According to r2SCAN, In3AlO6 (R3) has an electron effective mass of 0.22 electron masses.
At the PBEsol level, La2ZnTiO6 (R-3, no. 148) (-1% biaxial strain in the (0001) plane) (remark: doubtful) shows an electron effective mass of 3.25 electron masses.
At the vdW-DF-cx level, monoclinic HfO2 (-2.25% biaxial strain in the (001) plane, other dimensions held) shows an electron effective mass of 1.12 electron masses.
At the LDA level, NaCl-type NaI shows an electron effective mass of 0.24 electron masses.